Task: estimate the rev-vdW-DF2 result for Pt_2 cluster on monolayer MoS₂ (best structure from the search, no reaction with the substrate) (remark: the same calculation in r2SCAN+rVV10 missed its lab check).
Answer: binding energy per atom relative to isolated adatoms (positive = bound) 0.15 eV, energy to remove one atom from the cluster as an isolated adatom 0.30 eV and E_f/atom, referenced to the bulk metal 2.67 eV

Q: What does r2SCAN meta-GGA give for Cu on Pd's site in amorphous Pd80Si20 (mean over sites) (remark: not checked against measurements; a learned potential made the glass)?
A: The site-substitution energy against elemental bulk Cu and Pd is 0.37 eV.

Task: estimate the harmonic transition-state theory on r2SCAN+rVV10//rev-vdW-DF2 result for bond scission in MoF₆* giving MoF₅* + F* on Si-terminated tetragonal MoSi₂(112) after adsorption of an additional 16.9 Si atoms nm⁻² (A = 1.24 nm²) (remark: the same calculation in rev-vdW-DF2 missed its lab check on clean surfaces' barriers; the layer has a lower arrangement that the search missed; the surface itself rearranges; counts from the reactant's rearranged layer; only an estimate, as no saddle converged; further bonds break past the saddle).
Answer: log₁₀ of the surface reaction probability per collision from the gas phase at 300 °C 0.0

Q: What does HSE06//r2SCAN+rVV10 give for a rearranged model of OH-containing a-Al₂O₃ with HF adsorbed at an areal density of 0.9 nm⁻² (cell area 1.11 nm²) (remark: a rebuilt layer, which a real surface needn't reach; one patch of a glass that a learned potential made)?
A: The valence band maximum of the slab's upper half relative to vacuum is -6.77 eV and the conduction band minimum of the slab's upper half relative to vacuum is -1.48 eV.

Task: estimate the HSE06 on r2SCAN+rVV10 geometries result for ZrO₂ in the antipolar Pbca structure with a cation-site Ge doping level of 18.8% (stress-free, Zr₂₆Ge₆O₆₄ SQS supercell, one configuration) (remark: not checked against measurements).
Answer: theoretical E_gap (counting any defect levels) 4.79 eV

Task: estimate the LAK + defect scattering theory result for Ni incorporated on the Al sublattice (Ni_{Al}) in zirconium trialuminide (#139) (4c sublattice of Al, Strukturbericht D0_23) (remark: not checked against measurements; may not be converged with the cell's size).
Answer: orientationally averaged specific residual resistivity (dilute limit) 13.9 μΩ cm per at.%

Task: estimate the optB88-vdW//rev-vdW-DF2 result for the reaction MoCp(CO)2(NO)* + O* → MoCp(CO)(NO)* + CO2* on Mo(110) (remark: this method puts whole depositions too far uphill).
Answer: ΔEr (each adsorbed species calculated separately) 1.43 eV

Task: estimate the LC-ωPBE-D3(BJ)/SMD//B3LYP-D4 result for the aqueous cleavage of the Si-N bond of Si(NH2)(OH)2-NHSiH3 (a cluster model of silicon nitride) by water (3 further explicit waters, in pure water, associative path) (remark: this method missed its lab check).
Answer: free energy of the product complex with respect to the isolated reactants at 25 °C -33.3 kJ/mol

Q: What does r2SCAN meta-GGA give for an In atom (bonded to 6 O; 3.34 Å from the defect) at interstitial H (charge +1; as a hydroxyl; nearest metals Zn at 2.5 Å, In at 2.6 Å, Ga at 2.6 Å, In at 3.3 Å and Ga at 3.4 Å) in amorphous In-Ga-Zn oxide (In:Ga:Zn = 4:2:3) (remark: not checked against measurements; a learned potential made the glass; includes a lasting rearrangement of the glass; without the cell's charged background, about 0.2 eV higher per unit of positive charge; with the core hole its sign may differ)?
A: The In 1s binding energy shift in the initial-state approximation, relative to the In mean in the pristine film is -0.08 eV and the In 1s binding energy shift in the initial-state approximation, relative to the same atom without the defect is -0.07 eV.

Task: estimate the a collision-limit estimate on ωB97M-V//PBE0-D3(BJ) result for the gas-phase reaction SbH2(SiMe3) → SbH2 + SiMe3 (remark: not checked against measurements).
Answer: log₁₀ of the upper-bound high-pressure-limit rate coefficient in s⁻¹ at 200 °C -10.5, log₁₀ of the upper-bound high-pressure-limit rate coefficient in s⁻¹ at 300 °C -5.6 and log₁₀ of the upper-bound high-pressure-limit rate coefficient in s⁻¹ at 400 °C -2.1

Q: What does a collision-limit estimate on ωB97M-V//PBE0-D3(BJ) give for the gas-phase reaction TiCpEt3 → TiCpEt2 + Et (remark: not checked against measurements)?
A: The log₁₀ of the upper-bound high-pressure-limit rate coefficient in s⁻¹ at 200 °C is -2.7, the log₁₀ of the upper-bound high-pressure-limit rate coefficient in s⁻¹ at 300 °C is 1.2 and the log₁₀ of the upper-bound high-pressure-limit rate coefficient in s⁻¹ at 400 °C is 4.0.

Q: What does CCSD(T)//ωB97X-D3(BJ) give for the gas-phase dissociation Si(OMe)(OEt) → Si(OEt) + OCH3 (remark: not checked against measurements)?
A: The bond dissociation energy (BDE) at 0 K is 4.81 eV.

Q: What does HSE06-D3(BJ)//r2SCAN+rVV10 give for the reaction Si-H* + MoOF4 → Si-(MoOF4·H)* on Si(100)-(2×1) with two H per dimer, one on each dimer atom (supercell area of 1.18 nm²) (remark: r2SCAN+rVV10 missed its lab check on barriers; an electron probably moves on adsorption; its electronic state is in doubt)?
A: The ETS − EIS, with the adsorbed state as initial state (IS) is 1.28 eV.

Q: What does r2SCAN on r2SCAN+rVV10 geometries give for the 180° domain wall on (21-30) in wurtzite Zn0.583Mg0.417O (an IDB* with a kink every 2½ cells, whose step moves those kinks, one random arrangement of 216 sites) (remark: not checked against measurements)?
A: The domain wall energy is 168 mJ/m².

Q: What does LAK + Boltzmann transport with a constant relaxation time give for gamma-Nb₄N₃ (#139) (DFT-r2SCAN optimised crystal structure) (remark: the same calculation in r2SCAN missed its lab check on Hall coefficients for a constant mean free path; a component's sign depends on the scattering that is assumed)?
A: The ordinary low-field Hall coefficient RH for B ∥ a at 295 K (negative for electrons) is 0.247 ×10⁻¹⁰ m³/C, the low-field ordinary RH (295 K, H ∥ c) is -0.752 ×10⁻¹⁰ m³/C and the ordinary Hall effect (OHE) coefficient averaged over orientations at 295 K (weak field, negative for electrons) is -0.086 ×10⁻¹⁰ m³/C.

Task: estimate the r2SCAN meta-GGA result for the complex formed by S incorporated on the O sublattice and a Li interstitial defect (S_{O}–Liᵢ) in wurtzite zinc(II) oxide (net charge +1 e) (remark: such values missed their lab check, which had only other elements).
Answer: initial-state chemical shift of the Zn 2p binding energy with respect to the defect-free host, averaged over 2 atoms located 2.0 Å from the center of the defect 1.25 eV, Zn 2p EB(defective) − EB(pristine) in the initial-state picture for an atom 2.6 Å from the defect centre 0.83 eV, initial-state chemical shift of the Zn 2p binding energy with respect to the defect-free host, averaged over 2 atoms located 3.0 Å from the center of the defect 0.80 eV, Zn 2p EB(defective) − EB(pristine) in the initial-state picture for an atom 3.3 Å from the defect centre 0.78 eV and initial-state chemical shift of the Zn 2p binding energy with respect to the defect-free host, averaged over 2 atoms located 3.5 Å from the center of the defect 0.68 eV